[HISS] H at an interstitial site in amorphous In-Zn oxide (In:Zn = 1:1 at. ratio), sample average (remark: a learned potential made the glass; the activation energy is too high, to judge by measurements): long-range migration barrier from the deepest site (charge +1) = 1.33 eV
[r²SCAN] interstitial H in amorphous InGaZnO4 of low density (5.53 g/cm³), 168-atom sample no. 2 (remark: a learned potential made the glass; the activation energy is too high, to judge by measurements): long-range migration barrier from the deepest site (charge +1) = 1.47 eV
[HSE] an O vacancy in amorphous Ga-Zn oxide (Ga:Zn = 2:1), 168-atom sample no. 1 (remark: a learned potential made the glass; not checked against measurements): long-range migration barrier from the deepest site (charge +2) = 2.06 eV
[HSE06 (relaxed in HSE06)] H at an interstitial site in amorphous Ga-Zn oxide (Ga:Zn = 1:5 at. ratio), 150-atom supercell, sample 6 (remark: a learned potential made the glass; the activation energy is too high, to judge by measurements): long-range migration barrier from the deepest site (charge +1) = 1.42 eV
[HSE06 (relaxed in HSE06)] H interstitial in amorphous In-Ga-Zn-O (In:Ga:Zn = 1:1:4), 156-atom supercell, sample 1 (remark: a learned potential made the glass; the activation energy is too high, to judge by measurements): long-range migration barrier from the deepest site (charge +1) = 1.19 eV
[DD-PBE0] H at an interstitial site in amorphous Ga-Zn oxide (Ga:Zn = 5:1 at. ratio), 174-atom supercell, sample 6 (remark: a learned potential made the glass; the activation energy is too high, to judge by measurements): long-range migration barrier from the deepest site (charge +1) = 2.00 eV
[HSE] H interstitial in amorphous In-Ga-Zn-O (In:Ga:Zn = 1:3:6), 154-atom supercell, sample 3 (remark: a learned potential made the glass; the activation energy is too high, to judge by measurements): long-range migration barrier from the deepest site (charge +1) = 1.27 eV
[HSE06 (relaxed in HSE06)] oxygen vacancy (V_O) in amorphous indium gallium zinc oxide with In:Ga:Zn = 1:2:1, sample average (remark: a learned potential made the glass; not checked against measurements): long-range migration barrier from the deepest site (charge +2) = 1.57 eV
[HSE06 (relaxed in HSE06)] H interstitial in amorphous In-Ga-Zn-O (In:Ga:Zn = 2:1:3), 162-atom supercell, sample 4 (remark: a learned potential made the glass; the activation energy is too high, to judge by measurements): long-range migration barrier from the deepest site (charge +1) = 1.31 eV
[HSE06 (relaxed in HSE06)] H interstitial in amorphous In-Ga-Zn-O (In:Ga:Zn = 3:1:2), 168-atom supercell, sample 6 (remark: a learned potential made the glass; the activation energy is too high, to judge by measurements; the highest saddle's energy is only estimated; corrected for the glass's own relaxation): long-range migration barrier from the deepest site (charge +1) = 1.15 eV
[HSE06 (relaxed in HSE06)] interstitial H in amorphous In-Ga oxide (In:Ga = 1:1), 180-atom sample no. 4 (remark: a learned potential made the glass; the activation energy is too high, to judge by measurements; the highest saddle's energy is only estimated): long-range migration barrier from the deepest site (charge +1) = 1.46 eV
[HSE] an O vacancy in amorphous In-Ga oxide (In:Ga = 1:2), 180-atom sample no. 1 (remark: a learned potential made the glass; not checked against measurements; a lower path may be missing): long-range migration barrier from the deepest site (charge +2) = 1.43 eV
[r²SCAN] H interstitial in amorphous In-Ga-Zn-O (In:Ga:Zn = 3:2:1), 174-atom supercell, sample 5 (remark: a learned potential made the glass; the activation energy is too high, to judge by measurements): long-range migration barrier from the deepest site (charge +1) = 0.96 eV
[HISS] an O vacancy in amorphous Ga2O3, mean over samples (remark: a learned potential made the glass; not checked against measurements): long-range migration barrier from the deepest site (charge +2) = 1.99 eV
[HSE] H at an interstitial site in amorphous In-Zn oxide (In:Zn = 1:2 at. ratio), 156-atom supercell, sample 6 (remark: a learned potential made the glass; the activation energy is too high, to judge by measurements): long-range migration barrier from the deepest site (charge +1) = 1.36 eV
[HSE] H interstitial in amorphous In-Ga-Zn-O (In:Ga:Zn = 5:1:6), 162-atom supercell, sample 1 (remark: a learned potential made the glass; the activation energy is too high, to judge by measurements): long-range migration barrier from the deepest site (charge +1) = 1.16 eV
[DD-PBE0] oxygen vacancy in amorphous indium–zinc oxide (In:Zn atomic ratio 5:1), 174-atom supercell, sample 5 (remark: a learned potential made the glass; not checked against measurements; corrected for the glass's own relaxation): long-range migration barrier from the deepest site (charge +2) = 1.10 eV
[r²SCAN] an O vacancy in amorphous In-Ga-Zn oxide (In:Ga:Zn = 1:3:2), mean over samples (remark: a learned potential made the glass; not checked against measurements): long-range migration barrier from the deepest site (charge +2) = 1.53 eV
[HSE06 (relaxed in HSE06)] interstitial H in amorphous In-Ga-Zn oxide (In:Ga:Zn = 5:1:3), 168-atom sample no. 4 (remark: a learned potential made the glass; the activation energy is too high, to judge by measurements): long-range migration barrier from the deepest site (charge +1) = 1.45 eV
[DD-PBE0] H interstitial in amorphous In-Ga-Zn-O (In:Ga:Zn = 3:1:1), sample average (remark: a learned potential made the glass; the activation energy is too high, to judge by measurements): long-range migration barrier from the deepest site (charge +1) = 1.37 eV
[DD-PBE0] oxygen vacancy (V_O) in amorphous indium gallium zinc oxide with In:Ga:Zn = 4:1:1, sample average (remark: a learned potential made the glass; not checked against measurements): long-range migration barrier from the deepest site (charge +2) = 1.40 eV
[HISS] H at an interstitial site in amorphous In-Ga oxide (In:Ga = 3:1 at. ratio), sample average (remark: a learned potential made the glass; the activation energy is too high, to judge by measurements): long-range migration barrier from the deepest site (charge +1) = 1.36 eV
[HISS] H interstitial in amorphous In-Ga-Zn-O (In:Ga:Zn = 1:1:2), sample average (remark: a learned potential made the glass; the activation energy is too high, to judge by measurements): long-range migration barrier from the deepest site (charge +1) = 1.34 eV
[DD-PBE0] oxygen vacancy (V_O) in amorphous indium gallium zinc oxide with In:Ga:Zn = 2:1:2, sample average (remark: a learned potential made the glass; not checked against measurements): long-range migration barrier from the deepest site (charge +2) = 1.44 eV